First-principles data

HfNbMn2 (space group Fm-3m) by PBEsol → net spin moment 0.10 Bohr magnetons per atom
Pd7Cu2 (space group P-31m), V_Pd^0 (next to 6 Cu and 6 Pd), cell size N_atoms = 27 by r2SCAN → D(E) averaged from about 0.4 eV below to about 0.4 eV above EF 1.211 states/eV per atom
Bi4Sb2Se4Te5 (space group Cm), two-dimensional crystal, 1L nanosheet by HSEsol → computed band gap Eg 1.03 eV
ScHfGe4 (space group Amm2), (010) surface, slab thickness = 11.4 Å by PBEsol → γ_surf 1.73 J/m^2